Calculated properties

Within HSE06, Ac2CuO4 [I4/mmm] is found to have a frequency of the strongest Raman line in HSE06 of 445 cm⁻¹, a scattering efficiency of the strongest Raman line above 50 cm⁻¹ in HSE06 of 74.5 10⁻⁹ per cm and steradian, a scattering efficiency of all the Raman lines above 50 cm⁻¹, longitudinal ones aside, in HSE06 of 129.1 10⁻⁹ per cm and steradian, a share of the strongest Raman line in the spectrum's area, in HSE06 of 58 % and a highest vibration at Γ, without the longitudinal shift, in HSE06 of 491 cm⁻¹.